Simulation summary

[r2SCAN with spin–orbit coupling] Al2Ba5O13Y2Zr (No. 194): VB spin splitting = 0.00 meV, linear spin-splitting coefficient for holes = 0.00 eV Å, spin-orbit-induced spin splitting in the conduction band = 0.00 meV, k-linear conduction-band spin-splitting coefficient = 0.00 eV Å
[r2SCAN] Cu5Ga2Zn5 (No. 166): wavelength of the dip in reflectivity = 570 nm, minimum reflectance of the dip = 59 %
[r2SCAN] Ba4Mg (No. 139): CIELAB lightness L* = 76, a* = 2, b* value = 5, chroma C* = 6
[r2SCAN] CuTi4Zr (No. 123): Cu quadrupolar coupling magnitude = 23.0 MHz, frequency of the uppermost Cu NQR line = 11.5 MHz
[r2SCAN+rVV10] Bi10Ca2O17 (No. 8): average Bader volume of Ca = 12.3 Å^3, average Bader volume of Bi = 21.6 Å^3, average Bader volume of O = 15.2 Å^3
[r2SCAN] GaSc8Sn2 (No. 12): density of states at the Fermi energy = 0.86 per eV per atom
[r2SCAN] Y8CN3S4 (R-3m): ħω_p = 4.37 eV, root-mean-square Fermi velocity = 6.86 ×10⁵ m/s, product of electrical resistivity ρ and carrier mean free path λ = 18.4 ×10⁻¹⁶ Ω m², min. plasma freq. = 3.74 eV, maximum plasma frequency = 4.66 eV, figure of merit ρλ along the optimal transport axis = 16.4 ×10⁻¹⁶ Ω m²
[r2SCAN] Cr2AsSe (P-6m2): ΔHf = -0.55 eV atom⁻¹